DFT results

| Crystal | Symmetry | Theory | Result |
|---|---|---|---|
| Sn3Ga3Au2CuZr3 | P-1 | HISS | density of states within about 0.4 eV of the Fermi energy 0.297 states/eV per atom |
| Sc6Sb2PS3 | C2/m | r2SCAN | density of states within about 0.4 eV of the Fermi energy 0.413 states/eV per atom; max. Γ phonon freq. (computed cell) 314.5 cm^-1 |
| Al2In2PAs3 | C2/m | BEEF-vdW | density of states within about 0.4 eV of the Fermi energy 0.443 states/eV per atom; ΔH_mix relative to In4PAs3 (C2/m) and Al4PAs3 (C2/m) 29.11 meV atom⁻¹ |
| RuMgO4 | Pnc2 | TM | density of states within about 0.4 eV of the Fermi energy 0.643 states/eV per atom |